According to PET-MAD-S 1.6 (machine-learned potential), PbSe2 (I4/mcm, tetragonal) (-0.75% biaxial strain parallel to (001)) has a lowest optical phonon at the zone centre (negative if imaginary) of -26.52 cm⁻¹. According to r2SCAN meta-GGA, ordered Cd0.5Hg0.5InF5 (P-1, triclinic) (in the ZnHgIn2F10 lattice) has a lowest optical phonon at the zone centre (negative if imaginary) of -48.73 cm⁻¹, a mean electronic relative permittivity of 2.499 and a long-wavelength refractive index (mean over directions) of 1.581. According to DFT (PBEsol), Al2Ga5SbAs6 (R3m, rhombohedral) (+2% axial strain in the [11-20] direction) has a lowest optical phonon at the zone centre (negative if imaginary) of 30.94 cm⁻¹. At the PET-OMat-S (machine-learned potential) level, Zn2Ag4ScYSr2 (C222, orthorhombic) shows a lowest optical phonon at the zone centre (negative if imaginary) of 21.00 cm⁻¹. At the DFT (PBEsol) level, ZnCeLaCa (I4/mmm, tetragonal) shows a lowest optical phonon at the zone centre (negative if imaginary) of 33.83 cm⁻¹. According to DFT (PBEsol), CsRb2P (Fm-3m) (on the lattice of CsRb2As) has a lowest optical phonon at the zone centre (negative if imaginary) of 47.37 cm⁻¹. According to PET-OMAD-S (machine-learned potential), chalcopyrite MgSiAs2 (I-42d, tetragonal) has a lowest optical phonon at the zone centre (negative if imaginary) of 66.04 cm⁻¹. According to PET-OMat-S (machine-learned potential), SnSi4Ge2C (Cm, monoclinic) has a lowest optical phonon at the zone centre (negative if imaginary) of 59.55 cm⁻¹. According to DFT (PBEsol), TaNa3Se4 (I-42m, tetragonal) (pressure: 3 GPa) has a lowest optical phonon at the zone centre (negative if imaginary) of -29.60 cm⁻¹, a mean electronic relative permittivity of 4.201, a long-wavelength refractive index (mean over directions) of 2.050 and a birefringence (extraordinary less ordinary index) of -0.021. At the r2SCAN meta-GGA level, MgLi2GeTe4 (I-4, tetragonal) (-1% biaxial strain parallel to (001)) shows a lowest optical phonon at the zone centre (negative if imaginary) of 44.63 cm⁻¹, a mean electronic relative permittivity of 6.091 and a long-wavelength refractive index (mean over directions) of 2.468. According to PET-MAD-S 1.6+D3(BJ) (machine-learned potential), ordered Mg0.25Cd0.5Zn0.25Se (Pmm2, orthorhombic) has a lowest optical phonon at the zone centre (negative if imaginary) of 42.39 cm⁻¹, a mean lattice thermal conductivity at 300 K of 6.375 W/(m K) and a mean lattice thermal conductivity at 300 K with a single isotope of each element of 6.546 W/(m K). At the GFN1-xTB (tight binding) level, In6ZnSiN8 (P-42m, tetragonal) shows a lowest optical phonon at the zone centre (negative if imaginary) of 61.57 cm⁻¹. According to r2SCAN+D3(BJ), Nb2Mg4O9 (P63/m, hexagonal) has a lowest optical phonon at the zone centre (negative if imaginary) of -145.7 cm⁻¹, a mean electronic relative permittivity of 3.662, a long-wavelength refractive index (mean over directions) of 1.914 and a birefringence (extraordinary less ordinary index) of -0.133. According to HSE06 hybrid DFT, Al2Ga2In3P7 (I-4m2, tetragonal) (in the In3Ga2Al2As7 lattice) has a lowest optical phonon at the zone centre (negative if imaginary) of 50.67 cm⁻¹. According to HSE06 hybrid DFT, Ta3ZrW2 (P4/mmm) has a lowest optical phonon at the zone centre (negative if imaginary) of 50.91 cm⁻¹. According to r2SCAN meta-GGA, ordered Sr2LaAl0.5In0.5O (I4/mmm, tetragonal) (in the Ca4La2AlInO2 lattice) has a lowest optical phonon at the zone centre (negative if imaginary) of -37.64 cm⁻¹.